CaF$_6$Mn$_2$ (P-3m1) by r²SCAN+U → largest atomic moment 4.36 μB, magnetisation 0.00 T, lead of parallel spins over the best other order -5 meV per magnetic atom
Pd4As2Se7 (P1) by r2SCAN meta-GGA → volume 27.3 Å³/atom
ClFeLiMoO$_4$ (P2$_1$/m) by r2SCAN meta-GGA → density 3.55 g/cm³, energy above competing phases 20 meV/atom, cohesive energy 5.01 eV/atom
BCsF$_4$ (P4/nbm) by r²SCAN0 → computed least direct gap 10.94 eV, density 3.45 g/cm³, energy above competing phases 26 meV/atom; vs observed: BCsF4 (barite type, Pnma): density 3.305 g/cm³
CoO$_3$V (P-1) by r2SCAN meta-GGA → energy of formation -2.05 eV/atom
Cl$_3$CsNi (P6$_3$/mmc) by r2SCAN meta-GGA → density 3.68 g/cm³, energy above competing phases -57 meV/atom, cohesive energy 3.46 eV/atom
Co$_2$NaS$_2$ (I4/mmm) by r2SCAN meta-GGA → density 4.04 g/cm³, energy above competing phases 52 meV/atom, cohesive energy 3.93 eV/atom, states at Fermi level 0.34 per eV per atom
CuCr2Te3Br (Ima2) by r²SCAN+rVV10 → volume 24.6 Å³/atom
CsO$_2$Ti (I-4) by r²SCAN+U → density 4.54 g/cm³, energy above competing phases 101 meV/atom
Br$_4$Ca$_2$Cl$_3$Cs$_3$ (I4/mmm) by HSE06 hybrid DFT → computed band gap 5.81 eV
B$_{13}$Hf$_2$Ta$_4$ (Cmmm), spin polarisation off by r2SCAN meta-GGA → energy of formation -0.68 eV/atom
TaNi3 (I4/mmm), no spin by r2SCAN meta-GGA → density 12.33 g/cm³, cohesive energy 5.80 eV/atom, states at Fermi level 0.29 per eV per atom
γ-H$_2$V, double counting: fixed, kelvin: 600 by PBEsol+DMFT at 600 K with a fixed double counting → magnetic ions' share of the states at the poorer edge of the gap by DMFT, taken as 0 if there is no gap or a wide band sets it 0.0 %
Ir6PtB3 (R3m) by r2SCAN meta-GGA → energy of formation -0.16 eV/atom
CaFe$_2$P$_2$ (I4/mmm) by GGA-PBEsol → energy of formation -0.95 eV/atom
Bi$_2$Br$_9$Cs$_3$ perovskite by GGA-PBE → density 4.32 g/cm³, energy above competing phases -43 meV/atom, cohesive energy 2.67 eV/atom; vs observed: density 4.65 g/cm³
S$_3$Sb$_2$ (C2/m) by r²SCAN+rVV10 → computed band gap 0.55 eV; vs observed: S3Sb2 (Pnma): band gap 1.62 eV
O$_2$Ti (P-62m) by GGA-PBE → density 5.19 g/cm³, energy above competing phases 340 meV/atom, cohesive energy 6.56 eV/atom; vs observed: O2Ti (phase not stated): cohesive energy 456 kcal/mol (total bonding energy per mole of formula units); O2Ti (tetragonal): density 4.23 g/cm³ (298 K)
Cl$_6$K$_2$Ru (I4/mmm) by r²SCAN+rVV10 → volume 24.9 Å³/atom
FeO$_5$V$_2$ (P1) by r²SCAN+U (remark: the magnetic order is undecided) → net moment 0.25 μB/atom
BaBi$_2$Te$_4$ (R-3m) by rev-vdW-DF2 → computed least direct gap 0.48 eV
AsLiMn (P4/nmm), double counting: fixed, kelvin: 600 by PBEsol+DMFT at 600 K with a fixed double counting, paramagnetic → paramagnet's largest lasting local moment along one axis by DMFT 3.9 μB, largest instantaneous local moment along one axis by DMFT 4.00 μB
Bi2Pt2O7 (Fd-3m) by r²SCAN+rVV10 → net moment 0.00 μB/atom
EuH4B2O2 (P1) by r2SCAN meta-GGA → density 4.23 g/cm³, energy above competing phases 71 meV/atom, cohesive energy 4.59 eV/atom